DFT-PBEsol gives Ga6P5As (C222) a ΔHf of -0.39 eV atom⁻¹. PET-OMat-S (machine-learned potential) gives CuAuZn2Ge2 (R3m) a ΔHf of -0.04 eV atom⁻¹.